Co4Pt2TiNiAl8 [Imm2] was studied in DFT-PBE, where its density of states within about 0.4 eV of the Fermi level equals 0.546 states/eV per atom.
Within GFN1-xTB (tight binding), TiMo2PtS8 [P3m1] ((0001)-plane biaxial strain: -1%) (remark: doubtful: it relaxed to a cell whose proportions differ from the given one's by over 8%) is found to have a density of states within about 0.4 eV of the Fermi level of 0.514 states/eV per atom, an energy relative to the unstrained cell of 1.655 meV/atom and a mean in-plane stress, positive in tension of -1.429 GPa.
ZrNb5N6 [R32] was studied in DFT-PBEsol, where its density of states within about 0.4 eV of the Fermi level equals 0.281 states/eV per atom.
TaNb3Se8 [P2/m] (+1.5% uniaxial strain along [100]) was studied in GFN1-xTB (tight binding), where its density of states within about 0.4 eV of the Fermi level equals 1.231 states/eV per atom, its energy relative to the unstrained cell equals 1.180 meV/atom and its uniaxial stress, positive in tension equals 1.509 GPa.
AuO2 [Fd-3m] (with the lattice vectors of CuO2) was studied in DFT-PBE (remark: doubtful), where its density of states within about 0.4 eV of the Fermi level equals 0.999 states/eV per atom.
Ag3CuNi2Sn2 [Pm] was studied in DFT-r2SCAN, where its density of states within about 0.4 eV of the Fermi level equals 0.400 states/eV per atom.
Nb3CN2 [C2/m] (+2.4% uniaxial strain along [001]) was studied in DFT-PBE, where its density of states within about 0.4 eV of the Fermi level equals 0.399 states/eV per atom, its energy relative to the unstrained cell equals 6.958 meV/atom and its uniaxial stress, positive in tension equals 8.255 GPa.
As4SeS [Pc] was studied in DFT-r2SCAN, where its density of states within about 0.4 eV of the Fermi level equals 0.309 states/eV per atom.
ZrVSi4 [P2/c] (with the lattice vectors of ZrTiSi4) was studied in DFT-PBEsol, where its density of states within about 0.4 eV of the Fermi level equals 0.401 states/eV per atom.
FeZn13 [C2/m] (+1.5% biaxial strain in the (001) plane) was studied in DFT-r2SCAN, where its density of states within about 0.4 eV of the Fermi level equals 0.282 states/eV per atom.
MoWFe2Ga4Ge4 [I-42m] was studied in DFT-PBE, where its density of states within about 0.4 eV of the Fermi level equals 0.546 states/eV per atom, its spin polarisation near the Fermi level equals -23.68 % and its largest spin moment on one atom equals 1.704 μB.
V5B2Si T2 phase (ε_biax = +1.6% in the (100) plane, all other strains zero) was studied in DFT (LDA), where its density of states within about 0.4 eV of the Fermi level equals 0.508 states/eV per atom.
Within DFT-r2SCAN, Hf3Nb3Al2C4 [P3m1] is found to have a density of states within about 0.4 eV of the Fermi level of 0.305 states/eV per atom.
Sc2FeO3S [P-6m2] (spin polarisation off) was studied in DFT-PBE, where its density of states within about 0.4 eV of the Fermi level equals 0.765 states/eV per atom.
LaGdB12 [Fm-3m] (+1% [110] uniaxial strain) was studied in DFT-PBEsol, where its density of states within about 0.4 eV of the Fermi level equals 0.367 states/eV per atom, its spin polarisation near the Fermi level equals -68.77 %, its largest spin moment on one atom equals 6.619 μB, its energy relative to the unstrained cell equals 0.664 meV/atom and its uniaxial stress, positive in tension equals 2.197 GPa.
Na2PF [P3] was studied in AM05, where its density of states within about 0.4 eV of the Fermi level equals 0.392 states/eV per atom.
HfMoSi [Pnma] (+3.38% shear strain between [100] and [010]) was studied in DFT-r2SCAN, where its density of states within about 0.4 eV of the Fermi level equals 0.398 states/eV per atom.
Within DFT-r2SCAN, Zr4Co7Ge6 [Im-3m] (+3.6% biaxial strain in the (111) plane, other dimensions held) is found to have a density of states within about 0.4 eV of the Fermi level of 0.534 states/eV per atom.
Within DFT-PBE, ZrCo6Ge6 [P6/mmm] ((0001)-plane biaxial strain: -1.5%) is found to have a density of states within about 0.4 eV of the Fermi level of 0.756 states/eV per atom, an energy relative to the unstrained cell of 6.523 meV/atom and a mean in-plane stress, positive in tension of -5.252 GPa.
Within DFT-PBE, tetragonal Ta5Si3 is found to have a density of states within about 0.4 eV of the Fermi level of 0.372 states/eV per atom.
ZrNi4As2 [P42/mnm] ((001)-plane biaxial strain: +1%) was studied in DFT-PBEsol, where its density of states within about 0.4 eV of the Fermi level equals 0.737 states/eV per atom, its energy relative to the unstrained cell equals 1.949 meV/atom and its mean in-plane stress, positive in tension equals 2.444 GPa.
FeSb3 [Im-3] was studied in DFT-r2SCAN, where its density of states within about 0.4 eV of the Fermi level equals 0.367 states/eV per atom, its spin polarisation near the Fermi level equals -80.52 % and its largest spin moment on one atom equals 1.266 μB.
Hf3V5N8 [Pmm2] was studied in WC, where its density of states within about 0.4 eV of the Fermi level equals 0.468 states/eV per atom.
Ba3SrZr2Nb2O12 [I4mm] (+1% [001] uniaxial strain) was studied in DFT-PBEsol, where its density of states within about 0.4 eV of the Fermi level equals 0.200 states/eV per atom, its energy relative to the unstrained cell equals 1.274 meV/atom and its uniaxial stress, positive in tension equals 2.848 GPa.